Simulation summary

Crystal	Space group	System	Method	Remark	Substitution energy E_sub [eV]
Sr3SiO5	P4/ncc	indium atom occupying a strontium lattice site (6-fold site), sublattice concentration 1/12	r2SCAN	-	4.57
Cd-Bi compound CdBi2	I4122	gallium atom occupying a cadmium lattice site, sublattice concentration 1/8	PBEsol	-	0.06
NiIrGe2Si2	R-3m	aluminum atom occupying a germanium lattice site, sublattice concentration 1/8	TM	doubtful: it includes the strain energy of another functional's geometry	-0.65
Ti-In-Ga compound Ti2InGa	P4/mmm	hafnium atom occupying a titanium lattice site, sublattice concentration 1/16	PET-OMat-S (machine-learned potential)	-	0.15
lithium strontium arsenide Li4SrAs2	R-3m	sulfur atom occupying an arsenic lattice site, sublattice concentration 1/14	HSE06	doubtful: it includes the strain energy of another functional's geometry	-0.30
Cd3Mg3Se2Te4	P3m1	vanadium atom occupying a cadmium lattice site (site 1 of 3), sublattice concentration 1/9	HSE06	doubtful: it includes the strain energy of another functional's geometry	-0.21
B2 MnNi	-	tungsten atom occupying a manganese lattice site, sublattice concentration 1/16	r²SCAN+rVV10	-	2.11
Pb7SnS8	I4/mmm	In substituting for Pb (site 1 of 2), 1 in 14	r2SCAN	-	0.54
Ba2LaRuO6	R-3	Cl substituting for O, 1 in 18	SevenNet-0+D3(BJ) (machine-learned potential)	not the ground state	0.90
rock-salt SnTe	Fm-3m	magnesium atom occupying a tin lattice site, sublattice concentration 1/16	r2SCAN	-	-1.25
Pt2TiSe3Te3	P3m1	antimony atom occupying a tellurium lattice site (site 1 of 3), sublattice concentration 1/12	rVV10	-	0.10
magnesium cadmium telluride MgCdTe2	Cm	zinc atom occupying a cadmium lattice site (site 1 of 2), sublattice concentration 1/12	r2SCAN	-	0.09
palladium selenide Pd3Se2	Cmcm	chlorine atom occupying a selenium lattice site (8-fold site), sublattice concentration 1/12	optB86b-vdW	doubtful: it includes the strain energy of another functional's geometry	0.22
tetragonal ZrO2	-	platinum atom occupying a zirconium lattice site, sublattice concentration 1/16	r2SCAN	-	10.48
BaSF	C2/m	Cs substituting for Ba, 1 in 8	MACE-MPA-0+D3(BJ) (machine-learned potential)	-	2.71
Ta-Al compound Ta4Al5	I4/mmm	tin atom occupying an aluminum lattice site (next to 8 Al and 4 Ta), sublattice concentration 1/15	PBEsol	-	0.98
NiB2SiO6	R-3	iron atom occupying a nickel lattice site, sublattice concentration 1/7	r2SCAN	doubtful: the run may have ended in a false, metastable or unconverged electronic or spin state	0.19
SiGe	P-4m2	antimony atom occupying a germanium lattice site (next to 4 Si), sublattice concentration 1/32	PBEsol	doubtful	0.81
scandium titanium silicide ScTiSi	P4/nmm	vanadium atom occupying a titanium lattice site, sublattice concentration 1/8	AM05	doubtful: it includes the strain energy of another functional's geometry	0.18
rock-salt InAs	-	scandium atom occupying an indium lattice site, sublattice concentration 1/16	PET-MAD-S 1.6 (machine-learned potential)	-	-2.31
PtNi2Al3	Pmmm	Ga substituting for Al (next to 6 Al, 6 Ni and 2 Pt), 1 in 12	r2SCAN	-	0.73
strontium rhodium bismuth antimonide Sr2Rh4BiSb3	C222	arsenic atom occupying an antimony lattice site (5-fold site), sublattice concentration 1/9	SG4	doubtful: it includes the strain energy of another functional's geometry	-0.03
Cu2HgSiS4	Pmn21	Sn substituting for S (site 1 of 3), 1 in 16	HSE06	-	2.68
AgNO3	P21212	Cd substituting for Ag, 1 in 8	AM05	doubtful: it includes the strain energy of another functional's geometry	-0.29